Simulation summary

tantalum gallium silicide Ta$_{5}$GaSi$_{2}$ in #69, $\mathrm{Zn_{Ga}}$ defect, 1 out of 4 by MACE-MPA-0 (machine-learned potential) => substitution energy 0.8 eV
intermetallic LaAu$_{2}$Ag$_{2}$ (100) in #139, slab thickness = 4.0 Å by HISS (remark: doubtful: it includes the strain energy of another functional's geometry) => surface energy 1.0 J/m²
scandium zirconium oxide Sc$_{3}$ZrO in #8, neutral $\mathrm{V_{Zr}}$ defect (13-fold site), 30-atom supercell by vdW-DF => density of states within about 0.4 eV of the Fermi level 1.116 states/eV per atom
intermetallic Cu$_{5}$Al (10-10) in #189, slab thickness = 7.6 Å by DFT (r2SCAN) => mean distance to the nearest neighbour 2.472 Å, distance between the film's outermost nuclei 6.214 Å, shortest distance between two atoms 2.451 Å
Zr4AuN3 in P6_3/mmc, no. 194, neutral gold monovacancy, 48-atom supercell by DFT-LDA => density of states within about 0.4 eV of the Fermi level 0.452 states/eV per atom
ordered In$_{0.125}$Ga$_{0.375}$Al$_{0.5}$P in #160, neutral $\mathrm{Ga_{Al}}$ defect (site 1 of 4), 48-atom cell, chemical potentials of the pure elements by hybrid DFT (HSE06) (remark: doubtful: it includes the strain energy of another functional's geometry) => defect formation energy 0.5 eV
intermetallic RhPdZnGa (110) in #99, slab thickness = 12.9 Å by r²SCAN+rVV10 => work function 4.9 eV
LaSeO3F in P21/m, (010) surface, 14.7 Å film by hybrid DFT (HSE06) (remark: doubtful: the cells may differ in a second way, such as a distortion that only some of them made, so their differences needn't come from the stated change) => calculated smallest direct gap 5.635 eV